With r²SCAN+rVV10, we obtain for a FeSi(110) slab [Pm-3m, no. 221] (17.4 Å thin film) (remark: doubtful: it includes the strain energy of another functional's geometry) a surface energy of 2.17 J/m2.

Calculations on Cu3Ni3Mn2 [R32, no. 155] with DFT (PBEsol) yield a density of states within about 0.4 eV of the Fermi level of 0.752 states/eV per atom, a spin polarisation near the Fermi level of 9.83 % and a largest spin moment on one atom of 3.293 μB.

Calculations on Be substituting for N (Be_N) in AgNCO [P21/m, no. 11] (1 out of 12) with HSE06+D3(BJ) (remark: doubtful: it includes the strain energy of another functional's geometry) yield a substitution energy of 2.46 eV.

With PBEsol+U+SOC, we obtain for a Sn2Gd(010) slab [Cmcm, no. 63] (8.1 Å thin film) a density of states within about 0.2 eV of the Fermi level of 0.650 states/eV per atom, a largest spin moment on one atom of 6.908 μB and a largest orbital moment on one atom, in size of 0.007 μB.

Calculations on SnCd2GeP4 [I-4, no. 82] with DFT (PBEsol) yield a hole mass (harmonic mean over directions) of 0.135 m_e.

With r²SCAN+SOC, we obtain for a Ta4CN3(11-20) slab [P-6m2, no. 187] (5.9 Å thin film) a work function of 4.50 eV.

Calculations on the (110) surface of C49 TiSi2 [Cmcm] (17.0 Å film) with HSE06 hybrid DFT yield a density of states within about 0.2 eV of the Fermi level of 0.219 states/eV per atom.

Calculations on an Al3NiPtRu(110) slab [P4mm, no. 99] (4.3 Å thin film) with r2SCAN meta-GGA yield a density of states within about 0.2 eV of the Fermi level of 0.661 states/eV per atom.

With vdW-DF, we obtain for a Ni2PdFe2Mn(110) slab [P4mm, no. 99] (7.4 Å thin film) a density of states within about 0.2 eV of the Fermi level of 0.805 states/eV per atom, a spin polarisation near the Fermi level of -62.04 % and a largest spin moment on one atom of 4.071 μB.

With HSE06 hybrid DFT, we obtain for a neutral Pt-on-Al antisite (next to 4 Pt and 3 Ru) in Ru3Pt4NiAl4 [Cm] (36-atom cell) a density of states within about 0.4 eV of the Fermi level of 0.478 states/eV per atom.

With r2SCAN meta-GGA, we obtain for a neutral Pd antisite on the Ca site (Pd_Ca) in PdCaO3 [Cmcm, no. 63] (supercell size: 30 atoms) a mean outward shift of the defect site's first shell of neighbours of -0.005 Å and a largest shift of a host atom of 0.060 Å.

With DFT (PBEsol), we obtain for an AlCo6Fe5(001) slab [Immm, no. 71] (6.0 Å thin film) a work function of 5.00 eV.

Calculations on a neutral Au antisite on the Ca site (Au_Ca) in CuAuCa2P2 [P-6m2, no. 187] (24-atom host supercell, chemical potentials taken from the elemental phases) with r²SCAN+SOC yield a defect formation energy of 3.50 eV.

With DFT-LDA, we obtain for a BeGeN2(010) slab [Pna21, no. 33] (14.8 Å thin film) an ionization energy of 6.24 eV.

With HSE06 hybrid DFT, we obtain for an Au2Sc2Mg(100) slab [P4/mbm, no. 127] (15.3 Å thin film) (remark: doubtful: the cells may differ in a second way, such as a distortion that only some of them made, so their differences needn't come from the stated change) a density of states within about 0.2 eV of the Fermi level of 0.528 states/eV per atom.

With HISS, we obtain for a GaFe2Mn(010) slab [Immm, no. 71] (8.0 Å thin film) a density of states within about 0.2 eV of the Fermi level of 0.292 states/eV per atom, a spin polarisation near the Fermi level of -0.14 % and a largest spin moment on one atom of 4.228 μB.